Calculated properties

DFT (LDA) predicts that In2N3Sc in P-3m1 has a directionally averaged hole effective mass (harmonic mean) of 0.419 mₑ.

r²SCAN+rVV10 predicts that a neutral molybdenum-site vacancy (V_{Mo}) (site 1 of 3) in Mo3Se4TaTe4 in Cm (24-atom supercell) has a mean outward relaxation of the nearest neighbours around the defect of 0.016 Å and a maximum displacement of a host atom from its unrelaxed position of 0.637 Å.

HSE03 predicts that the (100) face of Al3N4Ti in I4/mmm (6.2 Å slab) has an electronic DOS in a window of about ±0.2 eV centered on the Fermi energy of 0.266 states/eV per atom.

DFT-HSE06 predicts that bismuth on the cadmium site (Bi_{Cd}) in AsCd2Sb3Sn2 in C2 (sublattice concentration 1/8) has a calculated energy gap between occupied and unoccupied states of 0.000 eV.

PET-MAD-S 1.6 (machine-learned potential) gives a substitutional lithium impurity (Li_{Ge}) (site 1 of 2) in Ge-III (sublattice concentration 1/48) a ΔE_sub of 0.7 eV.

optPBE-vdW gives the (010) face of CoGeZr in Pnma (3.9 Å slab) an electronic DOS in a window of about ±0.2 eV centered on the Fermi energy of 1.088 states/eV per atom.

DFT-PBEsol predicts that a substitutional antimony impurity (Sb_{Ru}) in hcp Ru (sublattice concentration 1/36) has a ΔE_sub of 0.9 eV.

HSE12 predicts that the (100) face of AsBa2BiHg in Cmc21 (9.5 Å slab) has an electron affinity χ of 2.8 eV.